| Crystal | Space group | System | Method | Strain-induced change in total energy [meV/atom] | Mean in-plane normal stress in the tension-positive convention [GPa] |
|---|---|---|---|---|---|
| In3Ga3Sb2P4 | Cm, #8 | (001)-plane biaxial strain: +1.6%, cell clamped out of plane | CHGNet 0.3.0+D3(BJ) (machine-learned potential) | 4.823 | 1.804 |
| SrCa3Te2S2 | Cmmm, #65 | (001)-plane biaxial strain: +1.5%, cell clamped out of plane | DFT-PBEsol | 4.217 | 1.550 |